| Formula | Case | Method | Remark | Adsorption energy (negative if bound) [eV] |
|---|---|---|---|---|
| pyridine adsorbed on α-cristobalite SiO2(101) with 4.9 F per nm² | adsorbed as the whole molecule, 0.61 per square nanometre | CCSD(T)-corrected RPA+rSE//r2SCAN+rVV10 | not checked against measurements | -0.50 |